First-principles data

* cleavage of the Si-N bond in Si(NH$_{2}$)$_{3}$-NHSiH$_{3}$ (Si3N4 cluster model) by aqueous HF in the presence of HCl, reactants plus 3 explicit H2O, preformed etchant complex conc. 1 M, associative mechanism: ωB97M-V/SMD//B3LYP-D4 (remark: this method missed its lab check) ΔG of the product complex vs. separated reactants (25 °C) -153.1 kJ mol⁻¹
* aqueous-phase B–O hydrolysis of the borosilicate glass model B(OH)F–OSi(OH)$_{3}$ with H$_{3}$O⁺ as the acid, 3 additional explicit H₂O, etchant at 1 mol L⁻¹, associative reaction path: ωB97M-V/SMD//B3LYP-D4 (remark: this method missed its lab check; probably too high, as the hydronium must stay beside the bond) ΔG of the product complex vs. separated reactants (25 °C) 36.6 kJ mol⁻¹
* Si-Ge bond breaking by OH⁻(aq) in SiGe modeled as a SiH(GeH$_{3}$)(OH)-GeH$_{3}$ cluster, 3 additional explicit H₂O, etchant at 1 mol L⁻¹, associative reaction path: PBE0-D3(BJ)/SMD//B3LYP-D4 (remark: this method missed its lab check) ΔG of the product complex vs. separated reactants (25 °C) -75.4 kJ mol⁻¹
* the aqueous cleavage of the Ge-O bond of Ge(OH)2F-OSiH3 (a cluster model of SiGe's oxide) by water, 3 further explicit waters, in pure water, associative path: PBE0-D3(BJ)/SMD//B3LYP-D4 (remark: this method missed its lab check) ΔG of the product complex vs. separated reactants (25 °C) 9.0 kJ mol⁻¹
* aqueous cleavage of the Ga-O bond of Ga(OH)2(H2O)-OIn(OH)2(H2O) (a cluster model of an oxide of In, Ga, Zn or Sn, such as IGZO or ITO) by oxalic acid, 3 additional explicit waters, etchant concentration 1 mol/L, via initial coordination of the entering group to the metal: ωB97M-V/C-PCM//B3LYP-D4 (remark: this method missed its lab check; includes the metal's uptake of water; the metal may hold too few waters; forms with a further bridge, which can be much lower, were left out) ΔG of the product complex vs. separated reactants (25 °C) -12.4 kJ mol⁻¹
* H$_{3}$PO$_{4}$-assisted Si-N hydrolysis step in aqueous etching of SiCN (modeled by the Si(CH$_{3}$)$_{2}$(NH$_{2}$)-NHSiH$_{3}$ cluster), 3 additional explicit H₂O, etchant at 1 mol L⁻¹, associative reaction path: PBE0-D3(BJ)/SMD//B3LYP-D4 (remark: this method missed its lab check) ΔG of the product complex vs. separated reactants (25 °C) -48.7 kJ mol⁻¹
* Si-N bond breaking by H$_{3}$PO$_{4}$(aq) in SiCN modeled as a Si(CH$_{3}$)$_{2}$(NH$_{2}$)-NHSiH$_{3}$ cluster, 3 additional explicit H₂O, etchant at 1 mol L⁻¹, associative reaction path: ωB97M-V/C-PCM//B3LYP-D4 (remark: this method missed its lab check) ΔG of the product complex vs. separated reactants (25 °C) -25.8 kJ mol⁻¹
* aqueous cleavage of the Si-O bond of Si(OH)3-OCH3 (a cluster model of deposited SiO2) by water, associative pathway in pure water, 3 extra explicit H2O: PBE0-D3(BJ)/SMD//B3LYP-D4 (remark: this method missed its lab check) ΔG of the product complex vs. separated reactants (25 °C) 4.3 kJ mol⁻¹